* wolframite-type scandium tantalate, point defect Lu<sub>Sc</sub>, site fraction 1/4: PET-OMat-S+D3(BJ) (machine-learned potential) substitutional energy -0.6 eV
* monoclinic InGa<sub>3</sub>Al<sub>2</sub>As<sub>6</sub> (No. 6), neutral point defect In<sub>Ga</sub> (site 1 of 3), vs. pure elements, 48 atoms/cell: r2SCAN meta-GGA E<sub>f</sub> 0.2 eV
* hexagonal SrIn<sub>5</sub> (No. 191), (10-10) surface, film 13.4 angstroms in thickness: HSE06 hybrid DFT work function φ 4.0 eV
* Hf2Rh2Au (P4/mbm), (100) surface, 11.0 Å film: HSE06 hybrid DFT (remark: doubtful) DOS within ~0.2 eV of E<sub>F</sub> 0.407 states/eV per atom
* AuBi, slab cut parallel to the (001) plane, ≈12-Å-thick layer: HSE12s+SOC calculated bandgap 0.0 eV
* Mg2CuInS4 (I-42m), (100) surface, 14.0 Å film: PET-OMat-S (machine-learned potential) γ<sub>surf</sub> 1.0 J/m2
* NiAs-type AlAs (P63/mmc), Hg substituting for Al, 1 in 18: r2SCAN meta-GGA substitutional energy 2.0 eV
* B1 cadmium selenide, point defect Bi<sub>Se</sub>, site fraction 1/16: r2SCAN meta-GGA substitutional energy 2.6 eV